Relaxed structures from a DFT study of Ta on Si's site at the Si core of the basal 90° Shockley partial in SiC (P63mc)

They can include metastable forms and reference structures, such as a clean host or a free molecule. Learned potentials proposed many of the starting structures, and made any amorphous part.

The defect in the dipole's cell (C448Si447Ta, charge +2, net moment 1 μB), relaxed in r2SCAN:
896
Lattice="19.5304 -20.1947 -1.4829 17.7455 20.1947 1.5496 0 0 12.3107" pbc="T T T"
C 7.012 -2.979 -0.084
Si 5.335 -2.253 -0.104
C 19.102 -17.969 -0.034
Si 20.904 -17.344 -0.035
C 20.983 -15.45 -0.011
C 15.686 -15.424 -0.013
Si 17.464 -14.8 -0.008
Si 22.777 -14.827 -0.004
C 17.498 -12.908 0.014
C 22.814 -12.92 0.022
Si 15.736 -12.275 0.015
Si 21.041 -12.287 0.021
Si 26.389 -12.318 0.045
C 10.428 -10.416 0.025
C 15.734 -10.397 0.034
C 21.051 -10.39 0.04
Si 13.962 -9.778 0.034
Si 19.27 -9.761 0.041
Si 24.619 -9.753 0.049
C 8.648 -7.951 0.006
Si 10.419 -7.355 0.038
C 31.822 -5.321 0.031
Si 6.936 -4.851 -0.033
Si 28.186 -4.596 0.032
C 33.747 -2.812 -0.002
C 28.172 -2.613 -0.013
Si 31.988 -2.158 -0.012
C 26.399 -10.396 0.051
C 13.939 -7.901 0.052
C 19.248 -7.863 0.061
C 24.615 -7.831 0.064
C 29.978 -7.832 0.053
Si 15.693 -7.259 0.061
Si 21.018 -7.234 0.067
Si 26.4 -7.191 0.067
C 10.411 -5.507 0.062
C 15.641 -5.375 0.086
C 20.963 -5.339 0.088
C 26.385 -5.261 0.081
Si 12.137 -4.818 0.085
Si 17.386 -4.728 0.091
Si 22.726 -4.695 0.099
C 12.082 -2.934 0.133
C 17.272 -2.835 0.116
C 22.597 -2.797 0.136
Si 15.474 -2.218 0.125
Si 20.768 -2.185 0.125
C 20.569 -0.302 0.142
Si 18.757 0.327 0.132
Si 10.319 -2.407 0.156
Si 26.229 -2.08 0.162
C 15.252 -0.333 0.153
Si 13.422 0.279 0.199
Si 24.02 0.385 0.186
C 25.835 -0.219 0.285
C 9.895 -0.573 0.452
C 8.309 -0.558 1.1
C 29.536 -0.198 1.319
C 4.439 -2.875 1.447
Si 7.89 -2.39 1.442
Si 2.718 -2.213 1.45
C 2.932 -0.317 1.411
Si 4.761 0.293 1.364
Si 31.411 0.405 1.44
C 4.938 2.184 1.429
Si 6.778 2.767 1.438
Si 18.249 -17.331 1.507
C 23.656 -15.47 1.531
C 18.327 -15.441 1.527
Si 14.835 -14.774 1.53
Si 20.112 -14.811 1.532
Si 7.767 -7.348 1.538
C 7.78 -5.494 1.521
C 30.995 -2.756 1.529
Si 34.68 -2.187 1.528
Si 29.2 -2.078 1.506
C 34.877 -0.291 1.493
Si 36.688 0.335 1.501
C 31.577 2.279 1.504
Si 33.365 2.888 1.514
Si 28.173 3.024 1.521
C 6.819 4.677 1.494
C 28.178 4.863 1.543
Si 29.949 5.454 1.539
Si 10.433 10.429 1.544
C 15.803 12.309 1.53
C 21.101 12.284 1.533
Si 17.588 12.931 1.527
Si 22.872 12.889 1.535
Si 12.25 12.966 1.529
C 17.648 14.825 1.505
C 22.91 14.764 1.511
Si 14.111 15.481 1.505
Si 19.44 15.452 1.5
C 19.558 17.35 1.469
Si 17.817 17.996 1.471
C 14.855 -12.895 1.551
C 20.15 -12.912 1.555
C 25.488 -12.945 1.576
Si 13.091 -12.269 1.553
Si 18.383 -12.282 1.556
Si 23.712 -12.297 1.567
C 13.087 -10.406 1.569
C 18.387 -10.394 1.576
C 23.725 -10.389 1.583
Si 11.312 -9.804 1.567
Si 16.612 -9.765 1.577
Si 21.941 -9.757 1.583
Si 27.293 -9.755 1.594
C 11.301 -7.945 1.577
C 16.586 -7.876 1.597
C 21.927 -7.849 1.601
C 27.298 -7.822 1.6
Si 13.052 -7.297 1.593
Si 18.348 -7.244 1.603
Si 23.704 -7.214 1.606
Si 29.084 -7.183 1.588
C 13.017 -5.424 1.62
C 18.291 -5.356 1.626
C 23.665 -5.308 1.626
C 29.095 -5.242 1.574
Si 9.542 -4.916 1.602
Si 14.748 -4.752 1.629
Si 20.045 -4.715 1.632
Si 25.444 -4.655 1.633
Si 30.93 -4.668 1.562
C 10.508 2.085 1.648
C 21.249 2.232 1.646
C 26.436 2.388 1.633
Si 12.301 2.769 1.647
Si 17.694 2.84 1.641
Si 22.98 2.888 1.644
C 12.236 4.672 1.604
C 17.613 4.727 1.611
C 22.92 4.764 1.611
Si 8.626 5.285 1.561
Si 14.018 5.331 1.603
Si 19.374 5.369 1.607
Si 24.66 5.438 1.597
C 8.636 7.219 1.554
C 13.992 7.239 1.578
C 19.339 7.259 1.583
C 24.643 7.302 1.579
C 29.953 7.318 1.56
Si 12.205 7.86 1.569
Si 17.557 7.881 1.578
Si 22.867 7.9 1.58
Si 28.18 7.926 1.564
C 12.209 9.776 1.55
C 17.551 9.771 1.557
C 22.857 9.768 1.563
Si 15.778 10.406 1.55
Si 21.089 10.399 1.556
Si 26.397 10.383 1.566
C 9.557 -3.087 1.667
C 14.648 -2.86 1.662
C 19.923 -2.821 1.659
C 25.354 -2.746 1.679
Si 12.863 -2.26 1.682
Si 18.112 -2.201 1.657
Si 23.477 -2.158 1.672
C 17.915 -0.316 1.671
C 23.23 -0.276 1.719
Si 16.098 0.31 1.683
Si 21.409 0.344 1.683
C 15.935 2.203 1.651
C 12.574 -0.377 1.764
Si 26.559 0.565 1.826
Si 10.702 0.186 1.892
Si 7.493 0.207 2.747
C 5.62 -0.359 2.874
Si 28.905 0.568 2.872
C 19.103 -17.969 3.043
Si 20.904 -17.344 3.042
Si 6.936 -4.851 3.045
C 7.012 -2.979 2.993
Si 5.335 -2.253 2.974
C 32.223 -0.264 2.982
Si 2.077 0.322 2.958
Si 34.041 0.353 3.024
C 7.685 2.105 2.967
C 2.241 2.214 2.981
Si 4.057 2.826 2.976
Si 5.93 5.331 3.034
C 14.982 14.84 3.046
C 20.292 14.808 3.044
Si 22.073 15.423 3.041
Si 16.786 15.464 3.041
C 16.901 17.363 3.016
C 20.983 -15.45 3.067
C 15.688 -15.424 3.065
Si 17.465 -14.799 3.07
Si 22.777 -14.827 3.073
C 17.498 -12.908 3.091
C 22.814 -12.921 3.1
Si 15.736 -12.274 3.093
Si 21.041 -12.287 3.098
Si 26.389 -12.318 3.123
C 10.428 -10.415 3.103
C 15.735 -10.397 3.111
C 21.051 -10.39 3.117
C 26.399 -10.397 3.129
Si 13.962 -9.778 3.112
Si 19.271 -9.761 3.119
Si 24.619 -9.752 3.126
C 8.647 -7.951 3.083
C 13.939 -7.901 3.13
C 19.249 -7.863 3.138
C 24.616 -7.83 3.141
C 29.976 -7.828 3.128
Si 10.419 -7.355 3.116
Si 15.693 -7.259 3.139
Si 21.019 -7.233 3.144
Si 26.4 -7.189 3.142
C 10.411 -5.507 3.14
C 31.816 -5.318 3.102
Si 28.185 -4.596 3.114
C 33.737 -2.811 3.069
C 28.177 -2.618 3.081
Si 31.973 -2.156 3.055
C 34.202 2.24 3.05
C 28.999 2.392 3.053
Si 9.543 2.691 3.139
Si 30.776 2.953 3.054
C 9.527 4.626 3.118
C 14.934 4.71 3.148
C 25.549 4.831 3.135
C 30.808 4.816 3.076
Si 11.319 5.294 3.133
Si 16.706 5.355 3.144
Si 22.026 5.388 3.145
Si 27.302 5.472 3.094
C 11.31 7.219 3.11
C 16.671 7.252 3.12
C 21.996 7.269 3.122
C 27.295 7.326 3.101
Si 9.531 7.86 3.094
Si 14.884 7.871 3.114
Si 20.218 7.887 3.119
Si 25.519 7.917 3.113
C 9.538 9.786 3.082
C 14.884 9.771 3.093
C 20.208 9.768 3.098
C 25.511 9.774 3.106
Si 13.108 10.412 3.086
Si 18.439 10.404 3.092
Si 23.737 10.389 3.099
C 13.131 12.326 3.07
C 18.46 12.299 3.069
C 23.74 12.26 3.079
Si 14.926 12.941 3.065
Si 20.237 12.919 3.068
C 15.641 -5.376 3.164
C 20.966 -5.338 3.165
C 26.386 -5.261 3.156
Si 12.136 -4.818 3.163
Si 17.385 -4.728 3.169
Si 22.732 -4.696 3.171
C 12.082 -2.934 3.211
C 17.269 -2.836 3.193
C 22.617 -2.799 3.201
Si 10.319 -2.407 3.234
Si 15.473 -2.218 3.203
Si 20.781 -2.188 3.196
Si 26.254 -2.094 3.206
C 15.25 -0.334 3.23
C 20.577 -0.303 3.214
Si 18.761 0.326 3.206
C 13.243 2.171 3.199
C 18.604 2.216 3.183
C 23.873 2.266 3.188
Si 15.014 2.819 3.184
Si 20.35 2.857 3.179
Si 25.572 2.98 3.184
C 20.274 4.739 3.15
Si 13.422 0.279 3.276
Si 24.053 0.389 3.262
C 25.926 -0.217 3.37
C 9.895 -0.573 3.53
C 8.309 -0.558 4.178
C 29.621 -0.202 4.405
Si 4.761 0.293 4.441
C 4.439 -2.875 4.525
Si 7.89 -2.391 4.519
Si 2.718 -2.213 4.527
C 2.932 -0.317 4.488
Si 31.432 0.394 4.52
C 4.938 2.184 4.506
Si 6.778 2.767 4.515
C 19.559 17.35 4.546
Si 17.819 17.995 4.547
C 18.008 19.892 4.521
Si 18.25 -17.33 4.585
C 23.656 -15.47 4.608
C 18.328 -15.44 4.605
Si 14.836 -14.773 4.609
Si 20.112 -14.811 4.609
C 14.856 -12.894 4.629
C 20.15 -12.912 4.633
Si 13.092 -12.269 4.631
Si 18.383 -12.282 4.634
Si 23.712 -12.297 4.644
C 13.087 -10.406 4.647
Si 11.312 -9.804 4.645
Si 7.767 -7.348 4.616
C 7.779 -5.494 4.599
Si 30.935 -4.67 4.639
C 31.007 -2.763 4.608
Si 34.682 -2.187 4.6
Si 29.223 -2.071 4.579
C 34.879 -0.291 4.566
Si 36.689 0.335 4.577
C 31.585 2.276 4.582
Si 33.367 2.887 4.593
Si 28.166 3.032 4.622
C 6.819 4.677 4.571
C 28.179 4.87 4.623
Si 8.626 5.285 4.638
Si 29.95 5.457 4.622
C 8.636 7.218 4.632
C 29.953 7.32 4.639
Si 12.204 7.86 4.647
Si 28.18 7.926 4.642
C 12.208 9.776 4.627
C 17.552 9.771 4.634
C 22.857 9.767 4.64
Si 10.432 10.431 4.62
Si 15.778 10.405 4.628
Si 21.089 10.399 4.633
Si 26.397 10.383 4.644
C 15.804 12.308 4.606
C 21.101 12.284 4.611
Si 17.589 12.931 4.604
Si 22.872 12.889 4.612
Si 12.247 12.968 4.604
C 17.649 14.824 4.582
C 22.91 14.764 4.588
Si 14.107 15.482 4.579
Si 19.441 15.452 4.577
C 25.488 -12.945 4.654
C 18.387 -10.394 4.653
C 23.725 -10.389 4.661
Si 16.612 -9.764 4.655
Si 21.941 -9.757 4.661
Si 27.293 -9.755 4.671
C 11.301 -7.945 4.655
C 16.586 -7.876 4.674
C 21.927 -7.849 4.679
C 27.299 -7.821 4.677
Si 13.052 -7.297 4.671
Si 18.348 -7.244 4.68
Si 23.705 -7.214 4.683
Si 29.085 -7.183 4.666
C 13.017 -5.424 4.698
C 18.291 -5.356 4.703
C 23.666 -5.308 4.704
C 29.098 -5.243 4.653
Si 9.541 -4.916 4.68
Si 14.748 -4.752 4.707
Si 20.046 -4.716 4.707
Si 25.445 -4.655 4.7
C 9.557 -3.086 4.745
C 14.647 -2.86 4.739
C 19.924 -2.821 4.728
C 25.358 -2.746 4.729
Si 18.113 -2.201 4.731
Si 23.482 -2.159 4.738
C 17.916 -0.316 4.745
C 10.508 2.085 4.726
C 15.935 2.202 4.727
C 21.25 2.231 4.721
C 26.434 2.391 4.724
Si 12.301 2.769 4.725
Si 17.694 2.84 4.716
Si 22.981 2.885 4.723
C 12.236 4.672 4.682
C 17.613 4.727 4.688
C 22.921 4.763 4.687
Si 14.018 5.331 4.681
Si 19.374 5.369 4.684
Si 24.661 5.436 4.675
C 13.992 7.239 4.656
C 19.339 7.259 4.66
C 24.643 7.301 4.655
Si 17.557 7.881 4.656
Si 22.867 7.899 4.657
Si 12.863 -2.26 4.76
C 12.574 -0.377 4.842
C 23.241 -0.279 4.785
Si 16.098 0.31 4.759
Si 21.415 0.345 4.75
Si 10.702 0.186 4.97
Si 26.639 0.558 4.98
Si 7.492 0.207 5.825
Si 28.846 0.553 5.914
C 5.62 -0.359 5.952
Si 2.076 0.322 6.036
C 7.684 2.105 6.045
C 19.104 -17.969 6.121
Si 20.905 -17.344 6.12
C 20.984 -15.45 6.144
C 15.689 -15.425 6.143
Si 17.465 -14.799 6.148
Si 6.935 -4.851 6.123
C 7.012 -2.978 6.071
C 33.754 -2.815 6.142
Si 5.335 -2.253 6.051
Si 31.998 -2.157 6.125
C 32.245 -0.266 6.062
Si 34.048 0.352 6.103
C 2.241 2.214 6.059
C 34.207 2.24 6.128
C 29.013 2.394 6.13
Si 4.057 2.826 6.053
Si 30.774 2.95 6.132
Si 5.93 5.331 6.111
C 13.131 12.326 6.144
C 18.46 12.3 6.147
Si 14.926 12.941 6.141
Si 20.237 12.919 6.145
C 14.982 14.839 6.119
C 20.292 14.808 6.122
Si 22.073 15.423 6.118
Si 16.787 15.464 6.116
C 16.902 17.363 6.089
Si 22.777 -14.827 6.151
C 17.498 -12.908 6.169
C 22.814 -12.92 6.178
Si 15.737 -12.274 6.171
Si 21.041 -12.287 6.176
Si 26.389 -12.318 6.201
C 10.428 -10.415 6.18
C 15.735 -10.397 6.189
C 21.051 -10.39 6.195
C 26.399 -10.396 6.207
Si 13.962 -9.777 6.19
Si 19.27 -9.761 6.196
Si 24.619 -9.753 6.203
C 8.647 -7.951 6.161
C 13.939 -7.9 6.208
C 19.248 -7.863 6.216
C 24.616 -7.83 6.219
C 29.979 -7.833 6.202
Si 10.419 -7.355 6.194
Si 15.693 -7.258 6.216
Si 21.018 -7.234 6.22
Si 26.401 -7.191 6.218
C 10.411 -5.507 6.218
C 15.642 -5.375 6.241
C 20.964 -5.339 6.242
C 26.387 -5.259 6.23
C 31.824 -5.324 6.176
Si 12.137 -4.818 6.241
Si 17.386 -4.728 6.246
Si 22.727 -4.696 6.244
Si 28.19 -4.592 6.189
C 28.185 -2.607 6.161
Si 26.239 -2.073 6.248
Si 9.543 2.691 6.217
C 9.527 4.626 6.196
C 14.934 4.71 6.226
C 20.273 4.74 6.226
C 25.544 4.833 6.216
C 30.812 4.817 6.154
Si 11.319 5.294 6.211
Si 16.706 5.355 6.222
Si 22.024 5.389 6.221
Si 27.299 5.472 6.173
C 11.31 7.219 6.188
C 16.671 7.252 6.198
C 21.995 7.27 6.198
C 27.294 7.327 6.18
Si 9.531 7.86 6.171
Si 14.884 7.871 6.192
Si 20.217 7.887 6.196
Si 25.519 7.918 6.191
C 9.538 9.786 6.159
C 14.884 9.771 6.17
C 20.208 9.769 6.176
C 25.511 9.774 6.184
Si 13.108 10.411 6.163
Si 18.439 10.404 6.169
Si 23.737 10.389 6.176
C 23.74 12.26 6.157
C 12.082 -2.934 6.288
C 17.272 -2.835 6.269
C 22.602 -2.797 6.266
Si 10.319 -2.407 6.312
Si 15.474 -2.218 6.28
Si 20.772 -2.186 6.266
C 15.252 -0.333 6.307
C 20.575 -0.302 6.284
Si 18.759 0.327 6.279
Si 24.036 0.378 6.346
C 13.243 2.171 6.277
C 18.601 2.217 6.258
C 23.864 2.263 6.269
Si 15.015 2.819 6.261
Si 20.347 2.857 6.254
Si 25.563 2.979 6.256
C 25.834 -0.225 6.45
Si 13.422 0.279 6.354
C 9.895 -0.573 6.608
C 8.309 -0.558 7.256
C 29.635 -0.2 7.471
Si 4.76 0.293 7.519
C 4.439 -2.875 7.602
Si 7.89 -2.391 7.597
Si 2.716 -2.213 7.605
Si 29.287 -2.068 7.635
C 2.93 -0.317 7.567
C 34.884 -0.292 7.646
Si 31.429 0.389 7.589
C 4.938 2.184 7.584
Si 6.778 2.767 7.593
C 6.819 4.677 7.649
C 19.558 17.35 7.623
Si 17.818 17.995 7.624
C 18.007 19.892 7.598
Si 18.25 -17.331 7.663
C 23.656 -15.47 7.686
C 18.328 -15.441 7.683
Si 14.835 -14.775 7.684
Si 20.112 -14.811 7.687
C 14.855 -12.895 7.706
C 20.15 -12.912 7.71
C 25.488 -12.945 7.732
Si 13.092 -12.269 7.708
Si 18.383 -12.282 7.711
Si 23.712 -12.297 7.722
C 13.087 -10.406 7.724
C 18.387 -10.394 7.731
C 23.725 -10.387 7.739
Si 11.312 -9.804 7.722
Si 16.612 -9.764 7.732
Si 21.94 -9.758 7.738
Si 27.293 -9.754 7.749
C 11.301 -7.945 7.733
Si 7.766 -7.348 7.694
Si 13.052 -7.297 7.748
Si 29.092 -7.189 7.739
C 7.779 -5.494 7.676
C 29.113 -5.254 7.719
Si 30.95 -4.672 7.711
C 25.281 -2.771 7.744
C 31.047 -2.769 7.669
Si 34.685 -2.187 7.679
Si 36.69 0.334 7.656
C 31.59 2.273 7.658
Si 33.368 2.885 7.67
Si 28.169 3.025 7.688
C 28.177 4.867 7.7
Si 8.626 5.285 7.716
Si 29.949 5.455 7.698
C 8.636 7.219 7.71
C 13.992 7.239 7.734
C 19.339 7.259 7.738
C 24.642 7.303 7.733
C 29.953 7.319 7.716
Si 12.205 7.86 7.724
Si 17.557 7.881 7.733
Si 22.866 7.9 7.734
Si 28.179 7.926 7.72
C 12.209 9.775 7.705
C 17.552 9.771 7.712
C 22.856 9.768 7.718
Si 10.434 10.429 7.696
Si 15.778 10.406 7.705
Si 21.088 10.4 7.711
Si 26.396 10.383 7.722
C 15.803 12.309 7.684
C 21.101 12.284 7.689
Si 17.588 12.931 7.682
Si 22.872 12.889 7.69
Si 12.25 12.965 7.68
C 17.648 14.824 7.659
C 22.909 14.764 7.666
Si 14.113 15.48 7.655
Si 19.44 15.452 7.655
C 16.586 -7.875 7.752
C 21.926 -7.851 7.757
C 27.3 -7.816 7.755
Si 18.348 -7.244 7.758
Si 23.701 -7.22 7.76
C 13.017 -5.424 7.775
C 18.291 -5.355 7.78
C 23.657 -5.314 7.781
Si 9.541 -4.916 7.758
Si 14.748 -4.752 7.785
Si 20.045 -4.715 7.785
Si 25.431 -4.682 7.763
C 9.557 -3.087 7.822
C 14.649 -2.859 7.817
C 19.926 -2.819 7.806
Si 12.864 -2.26 7.837
Si 18.114 -2.2 7.809
Si 23.425 -2.145 7.81
C 17.917 -0.315 7.822
Si 16.099 0.311 7.836
Si 21.393 0.348 7.829
C 10.509 2.085 7.804
C 15.935 2.203 7.805
C 21.24 2.234 7.798
C 26.43 2.389 7.797
Si 12.301 2.769 7.803
Si 17.694 2.84 7.794
Si 22.97 2.892 7.795
C 12.236 4.672 7.759
C 17.613 4.727 7.766
C 22.916 4.768 7.763
Si 14.019 5.331 7.758
Si 19.374 5.369 7.761
Si 24.657 5.439 7.751
C 12.575 -0.377 7.92
C 23.198 -0.271 7.865
Si 10.702 0.186 8.048
Si 26.614 0.548 8.027
Si 7.492 0.207 8.902
C 5.62 -0.359 9.03
Si 28.844 0.538 8.971
C 7.011 -2.979 9.149
Si 5.334 -2.253 9.129
C 32.245 -0.267 9.139
Si 2.076 0.322 9.115
C 7.684 2.106 9.123
C 2.24 2.214 9.137
Si 4.057 2.826 9.131
C 19.102 -17.969 9.2
Si 20.904 -17.344 9.198
C 20.983 -15.45 9.222
C 15.688 -15.425 9.22
Si 17.465 -14.8 9.225
Si 22.777 -14.827 9.229
C 17.498 -12.908 9.246
Si 15.736 -12.275 9.248
C 8.647 -7.951 9.239
Si 6.935 -4.851 9.2
C 33.753 -2.815 9.225
C 28.358 -2.662 9.217
Si 31.997 -2.157 9.209
Si 34.046 0.35 9.18
C 34.208 2.239 9.206
C 29.007 2.384 9.202
Si 30.772 2.943 9.203
C 30.81 4.813 9.23
Si 5.93 5.331 9.189
Si 27.297 5.472 9.248
Si 9.531 7.861 9.249
C 9.538 9.787 9.237
C 14.884 9.771 9.248
Si 13.108 10.411 9.241
Si 18.438 10.405 9.247
C 13.131 12.325 9.223
C 18.459 12.3 9.225
C 23.739 12.26 9.234
Si 14.926 12.941 9.219
Si 20.236 12.92 9.223
C 14.983 14.839 9.199
C 20.291 14.808 9.199
Si 22.073 15.423 9.196
Si 16.787 15.464 9.195
C 16.903 17.362 9.169
C 22.814 -12.92 9.255
Si 21.041 -12.287 9.254
Si 26.389 -12.318 9.278
C 10.428 -10.416 9.258
C 15.735 -10.397 9.267
C 21.051 -10.391 9.273
C 26.4 -10.396 9.284
Si 13.962 -9.778 9.267
Si 19.27 -9.761 9.274
Si 24.621 -9.751 9.282
C 13.939 -7.901 9.285
C 19.248 -7.863 9.294
C 24.619 -7.824 9.297
C 29.979 -7.831 9.283
Si 10.419 -7.355 9.271
Si 15.693 -7.258 9.294
Si 21.017 -7.234 9.299
Si 26.405 -7.184 9.298
C 10.411 -5.507 9.295
C 15.642 -5.375 9.319
C 20.963 -5.339 9.32
C 31.823 -5.322 9.258
C 26.396 -5.22 9.311
Si 12.137 -4.818 9.318
Si 17.386 -4.727 9.324
Si 22.725 -4.698 9.326
Si 28.243 -4.613 9.264
C 17.273 -2.834 9.347
C 18.599 2.217 9.338
C 23.847 2.281 9.343
Si 9.543 2.691 9.294
Si 15.015 2.819 9.339
Si 20.345 2.859 9.333
Si 25.556 2.98 9.328
C 9.527 4.626 9.274
C 14.934 4.71 9.304
C 20.272 4.741 9.306
C 25.542 4.834 9.291
Si 11.319 5.295 9.288
Si 16.706 5.355 9.3
Si 22.023 5.39 9.3
C 11.31 7.219 9.265
C 16.671 7.252 9.276
C 21.995 7.271 9.277
C 27.293 7.327 9.257
Si 14.885 7.871 9.269
Si 20.217 7.887 9.274
Si 25.518 7.918 9.268
C 20.208 9.769 9.253
C 25.511 9.774 9.262
Si 23.737 10.389 9.254
C 12.082 -2.934 9.366
C 22.604 -2.799 9.356
Si 10.319 -2.407 9.39
Si 15.475 -2.218 9.358
Si 20.767 -2.184 9.351
Ta 26.304 -2.118 9.361
C 15.253 -0.333 9.385
C 20.566 -0.3 9.369
Si 13.423 0.279 9.431
Si 18.755 0.327 9.361
Si 23.98 0.407 9.42
C 13.243 2.171 9.354
C 25.764 -0.154 9.534
C 9.895 -0.573 9.685
C 8.309 -0.558 10.333
C 29.634 -0.206 10.543
C 2.931 -0.317 10.644
Si 4.761 0.293 10.597
Si 18.248 -17.331 10.741
C 4.439 -2.875 10.68
Si 7.89 -2.391 10.675
Si 2.717 -2.213 10.683
Si 29.284 -2.069 10.741
C 34.874 -0.291 10.73
Si 36.686 0.335 10.737
Si 31.424 0.388 10.66
C 4.938 2.184 10.662
C 31.588 2.272 10.734
Si 6.778 2.767 10.671
Si 33.366 2.885 10.745
C 6.819 4.677 10.727
C 17.648 14.825 10.738
C 22.909 14.765 10.744
Si 14.113 15.48 10.735
Si 19.44 15.452 10.733
C 19.558 17.35 10.702
Si 17.817 17.995 10.703
C 18.005 19.892 10.679
C 23.656 -15.47 10.764
C 18.327 -15.441 10.761
Si 14.834 -14.774 10.761
Si 20.111 -14.811 10.765
C 14.855 -12.895 10.783
C 20.15 -12.913 10.788
C 25.488 -12.945 10.809
Si 13.091 -12.269 10.785
Si 18.383 -12.282 10.789
Si 23.712 -12.297 10.799
C 13.087 -10.406 10.802
C 18.387 -10.394 10.809
C 23.725 -10.387 10.815
Si 11.312 -9.804 10.8
Si 16.612 -9.765 10.81
Si 21.94 -9.758 10.816
Si 27.293 -9.754 10.826
C 11.301 -7.945 10.81
C 16.586 -7.875 10.83
C 21.926 -7.851 10.834
C 27.3 -7.816 10.833
Si 7.767 -7.348 10.771
Si 13.052 -7.297 10.826
Si 18.348 -7.244 10.836
Si 23.701 -7.219 10.84
Si 29.091 -7.189 10.824
C 7.78 -5.494 10.754
C 29.111 -5.253 10.815
Si 9.541 -4.916 10.835
Si 30.948 -4.673 10.799
C 31.044 -2.77 10.775
Si 34.681 -2.187 10.761
Si 28.167 3.03 10.755
C 12.236 4.672 10.837
C 17.613 4.727 10.844
C 22.917 4.769 10.845
C 28.178 4.869 10.775
Si 8.626 5.285 10.794
Si 14.019 5.331 10.836
Si 19.374 5.369 10.84
Si 24.658 5.439 10.828
Si 29.949 5.456 10.772
C 8.636 7.219 10.787
C 13.992 7.239 10.811
C 19.339 7.26 10.816
C 24.642 7.303 10.811
C 29.953 7.32 10.793
Si 12.205 7.86 10.802
Si 17.557 7.881 10.811
Si 22.866 7.9 10.813
Si 28.18 7.925 10.797
C 12.209 9.776 10.783
C 17.551 9.771 10.79
C 22.856 9.768 10.796
Si 10.434 10.43 10.776
Si 15.778 10.406 10.783
Si 21.088 10.4 10.789
Si 26.396 10.383 10.799
C 15.802 12.309 10.762
C 21.101 12.284 10.767
Si 17.588 12.931 10.76
Si 22.872 12.889 10.768
Si 12.25 12.966 10.76
C 13.017 -5.424 10.853
C 18.291 -5.355 10.858
C 23.656 -5.312 10.859
Si 14.748 -4.752 10.862
Si 20.045 -4.715 10.865
Si 25.429 -4.678 10.88
C 9.557 -3.087 10.9
C 14.649 -2.859 10.895
C 19.925 -2.819 10.889
Si 12.864 -2.26 10.915
Si 18.113 -2.2 10.889
Si 23.423 -2.148 10.912
C 17.915 -0.315 10.903
Si 16.098 0.311 10.916
Si 21.39 0.348 10.916
C 10.509 2.085 10.881
C 15.935 2.203 10.883
C 21.24 2.235 10.879
C 26.427 2.402 10.868
Si 12.301 2.769 10.88
Si 17.693 2.84 10.873
Si 22.969 2.894 10.878
C 25.274 -2.769 10.981
C 12.575 -0.377 10.997
C 23.196 -0.273 10.952
Si 10.702 0.186 11.125
Si 26.612 0.57 11.11
Si 7.493 0.207 11.98
Si 28.832 0.553 12.018
C 5.62 -0.359 12.107
C 32.216 -0.265 12.228
Si 2.076 0.322 12.192
C 7.685 2.106 12.2
C 2.241 2.214 12.215
Si 4.057 2.826 12.209
C 16.901 17.364 12.249
Si 34.038 0.354 12.265
C 34.202 2.24 12.285
C 29.006 2.388 12.273
Si 30.77 2.948 12.275
C 30.81 4.815 12.306
Si 5.93 5.331 12.267
Si 27.3 5.472 12.325
C 11.31 7.219 12.343
C 27.295 7.326 12.335
Si 9.531 7.861 12.327
Si 14.884 7.871 12.347
Si 25.519 7.917 12.346
C 9.538 9.788 12.315
C 14.884 9.772 12.326
C 20.208 9.769 12.331
C 25.511 9.774 12.339
Si 13.108 10.412 12.319
Si 18.439 10.405 12.325
Si 23.737 10.389 12.332
C 13.13 12.326 12.303
C 18.459 12.3 12.302
C 23.74 12.26 12.312
Si 14.926 12.941 12.298
Si 20.236 12.92 12.301
C 14.982 14.84 12.279
C 20.291 14.808 12.277
Si 22.073 15.423 12.274
Si 16.786 15.464 12.274
C 13.243 2.171 12.432
C 18.601 2.217 12.417
C 23.864 2.266 12.42
Si 9.543 2.691 12.372
Si 15.015 2.819 12.417
Si 20.347 2.858 12.414
Si 25.561 2.986 12.4
C 9.527 4.626 12.351
C 14.934 4.71 12.382
C 20.273 4.74 12.385
C 25.544 4.836 12.37
Si 11.319 5.295 12.366
Si 16.706 5.355 12.378
Si 22.024 5.39 12.38
C 16.671 7.252 12.353
C 21.995 7.271 12.356
Si 20.217 7.888 12.352
C 18.006 19.892 13.756
